Calculated properties

crystal & case & theory & remark & result \\
\hline
isolated AlN(0001) slab of 4 cation planes built from the P6_3mc wurtzite phase & 2×2 cell (33 Å²), adsorbed ion pairs at 3 per cell, F⁻ on the positive face, H⁺ on the negative face & r²SCAN+rVV10 & not checked against measurements; rough, as the bare film leaves this phase & energy change from the bare film (per pair of charges put on the faces, taking up HF, negative if favorable) -3.408 eV \\
free-standing (100) slab of polar orthorhombic (Pca21) Hf$_{0.5}$Zr$_{0.5}$O$_2$ with 2 cation layers & spontaneous polarization along c, Hf/Zr/Hf/Zr plane sequence, top and bottom surfaces each with 2 H$_2$O added per 26 Å² & HSE06 on r²SCAN+rVV10 geometries & the same calculation in r2SCAN+rVV10 missed its lab check; rough, as the bare film leaves this phase & energy change from the bare film (per H2O taken up, negative if favorable) -0.992 eV \\
free-standing (001) slab of polar orthorhombic (Pca21) ZrO$_2$ with 6 cation layers & polar axis c, in-plane lattice relaxed, with areas as cut, with 1 × (OH⁻ added on the positive face and H⁺ added on the negative face) per 27 Å² cell & r²SCAN on r²SCAN+rVV10 geometries & not checked against measurements; rough, as the bare film leaves this phase & energy change from the bare film (per pair of charges put on the faces, taking up H2O, negative if favorable) 0.842 eV \\
a free-standing (001) film of 6 cation layers cut from polar orthorhombic (Pca21) HfO2 & polar axis c, in-plane lattice relaxed, with areas as cut, with 1 × (OH⁻ added on the positive face and H⁺ added on the negative face) per 26 Å² cell & r²SCAN+rVV10 & not checked against measurements; rough, as the bare film leaves this phase & energy change from the bare film (per pair of charges put on the faces, taking up H2O, negative if favorable) -0.471 eV \\